compound, symmetry, case, method, result
C12H10Cl2HgN2O4, P-1, -, HSE06+D3, maximum distance from Hg to its first-shell neighbors 2.941 Å
ordered Mg0.25Hg0.75Se, Pc, uniaxially strained by -1% along [001], r²SCAN, maximum distance from Hg to its first-shell neighbors 2.690 Å; average Poisson strain 0.365 %
Cd2FeHgTe4, Pmm2, uniaxially strained by +2.25% along [010], HSE, maximum distance from Hg to its first-shell neighbors 2.854 Å; average Poisson strain -0.740 %
ordered Cu2HgSi0.5Ge0.5S2Se2, P1, biaxially strained by -2.4% in the (010) plane, HSE, maximum distance from Hg to its first-shell neighbors 2.662 Å; lattice strain perpendicular to the (010) planes 1.839 %
Cd3HgS4, Amm2, -1.5% biaxial strain in the (010) plane, HSE, maximum distance from Hg to its first-shell neighbors 2.613 Å; lattice strain perpendicular to the (010) planes 1.849 %
SrMg2Hg6, Immm, -, r²SCAN, maximum distance from Hg to its first-shell neighbors 3.873 Å
HgCN2, P21/c, biaxially strained by -1.5% in the (001) plane, r2SCAN+rVV10, maximum distance from Hg to its first-shell neighbors 2.115 Å